Calculated properties

HSE06 predicts that the Ag interstitial in corundum (Al2O3) (charge +2, spin 1/2, about Ci symmetry, nucleus: O with 4 Al at 1.85 to 1.98 Å, 4.63 Å from the atom with the most spin, mean of 2 alike) has an isotropic ¹⁷O hyperfine coupling a of -2.13 MHz, an axial ¹⁷O hyperfine coupling b (A∥ = a + 2b) of -1.10 MHz, a quadrupole coupling eQVzz/h of ¹⁷O of 2.39 MHz, a field-gradient asymmetry η of 0.57, a net spin on the atom (in its Voronoi cell) of 0.006 electrons and a net p spin on the atom (in its PAW sphere) of 0.005 electrons. HSE06 gives Re on Si's site in alpha-quartz SiO2 (P3221) (charge +2, spin 1/2, about C2 symmetry, nucleus: O with 1 Si at 1.72 Å and 1 Re at 1.77 Å, 1.77 Å from the atom with the most spin, mean of 2 alike) an isotropic ¹⁷O hyperfine coupling a of -3.31 MHz, an axial ¹⁷O hyperfine coupling b (A∥ = a + 2b) of -13.7 MHz, a quadrupole coupling eQVzz/h of ¹⁷O of -4.17 MHz, a field-gradient asymmetry η of 0.27, a net spin on the atom (in its Voronoi cell) of 0.066 electrons and a net s spin on the atom (in its PAW sphere) of 0.001 electrons. PBEsol on HSE06 geometries predicts that a complex of the Cu interstitial and Y at the Hf position in monoclinic HfO2 (charge -1, spin 1/2, about C1 symmetry, nucleus: O with 4 Hf at 2.10 to 2.32 Å and 1 Cu at 2.19 Å, 2.19 Å from the atom with the most spin) (remark: this charge is never the stable one) has an isotropic ¹⁷O hyperfine coupling a of -48.3 MHz, an axial ¹⁷O hyperfine coupling b (A∥ = a + 2b) of -10.7 MHz, a quadrupole coupling eQVzz/h of ¹⁷O of 1.41 MHz and a net spin on the atom (in its Voronoi cell) of 0.078 electrons. PBEsol on HSE06 geometries predicts that a complex of N at the O position and Al at the Zr position in monoclinic ZrO2 (P2_1/c) (charge -1, spin 1/2, on the O site with 3 Zr at a mean 2.09 Å, about C1 symmetry, nucleus: O with 3 Zr at 2.04 to 2.17 Å, 2.98 Å from the atom with the most spin) (remark: this charge is never the stable one) has an isotropic ¹⁷O hyperfine coupling a of -3.92 MHz, an axial ¹⁷O hyperfine coupling b (A∥ = a + 2b) of -4.50 MHz, a quadrupole coupling eQVzz/h of ¹⁷O of -0.60 MHz and a net spin on the atom (in its Voronoi cell) of 0.029 electrons. PBEsol on HSE06 geometries predicts that Pt at the Hf position in HfZrO4 (Pc) (polar orthorhombic phase, Hf and Zr in alternate (001) planes, charge -3, spin 1/2, about C1 symmetry, nucleus: O with 2 Zr at 2.08 to 2.13 Å and 1 Hf at 2.14 Å, 2.71 Å from the atom with the most spin) (remark: this charge is never the stable one) has an isotropic ¹⁷O hyperfine coupling a of -8.52 MHz, an axial ¹⁷O hyperfine coupling b (A∥ = a + 2b) of -1.36 MHz, a quadrupole coupling eQVzz/h of ¹⁷O of -1.16 MHz and a net spin on the atom (in its Voronoi cell) of 0.013 electrons. r2SCAN on HSE06 geometries predicts that Cr on La's site in hexagonal La2O3 (P-3m1) (charge -2, spin 5/2, about C1 symmetry, nucleus: O with 5 La at 2.42 to 2.80 Å, 3.0 Å from the atom with the most spin) (remark: this charge is never the stable one; the ground state is unsure; in a test radical the isotropic part was over 25% off the all-electron value) has an isotropic ¹⁷O hyperfine coupling a of -6.24 MHz and an axial ¹⁷O hyperfine coupling b (A∥ = a + 2b) of -1.43 MHz. PBEsol on HSE06 geometries predicts that a complex of the H interstitial and Ga at the Mg position in MgO (Fm-3m) (charge -1, spin 1/2, about C3v symmetry, nucleus: O with 5 Mg at 2.01 to 2.11 Å and 1 Ga at 2.28 Å, 2.28 Å from the atom with the most spin, mean of 3 alike) (remark: this charge is never the stable one) has an isotropic ¹⁷O hyperfine coupling a of -123 MHz, an axial ¹⁷O hyperfine coupling b (A∥ = a + 2b) of -11.9 MHz, a quadrupole coupling eQVzz/h of ¹⁷O of -0.75 MHz and a net spin on the atom (in its Voronoi cell) of 0.089 electrons. HSE06 gives Cu at the Hf position in zircon-type HfSiO4 (charge -1, spin 1, about C2v symmetry, nucleus: O with 1 Si at 1.62 Å, 1 Cu at 2.18 Å and 1 Hf at 2.19 Å, 2.18 Å from the atom with the most spin, mean of 2 alike) an isotropic ¹⁷O hyperfine coupling a of -24.6 MHz, an axial ¹⁷O hyperfine coupling b (A∥ = a + 2b) of -5.46 MHz, a quadrupole coupling eQVzz/h of ¹⁷O of 3.74 MHz, a field-gradient asymmetry η of 0.87, a net spin on the atom (in its Voronoi cell) of 0.061 electrons and a net s spin on the atom (in its PAW sphere) of 0.006 electrons. r2SCAN on HSE06 geometries gives a complex of a vacancy on the Zn sublattice and S at the O position in wurtzite ZnO (P6_3mc) (charge -1, spin 1/2, about Cs symmetry, nucleus: O with 3 Zn at 1.89 to 1.90 Å, 3.01 Å from the atom with the most spin, mean of 2 alike) (remark: this charge is never the stable one; in a test radical the isotropic part was over 25% off the all-electron value) an isotropic ¹⁷O hyperfine coupling a of -23.4 MHz and an axial ¹⁷O hyperfine coupling b (A∥ = a + 2b) of -17.1 MHz. r2SCAN on HSE06 geometries gives C on O's site next to C on O's site in β-Ga2O3 (C2/m) (charge +1, spin 1/2, on the O site with 3 Ga at a mean 1.91 Å and the O site with 3 Ga at a mean 1.91 Å, about Ci symmetry, nucleus: O with 3 Ga at 1.83 to 1.95 Å, 2.72 Å from the atom with the most spin, mean of 2 alike) (remark: in a test radical the isotropic part was over 25% off the all-electron value) an isotropic ¹⁷O hyperfine coupling a of -8.04 MHz and an axial ¹⁷O hyperfine coupling b (A∥ = a + 2b) of -3.32 MHz.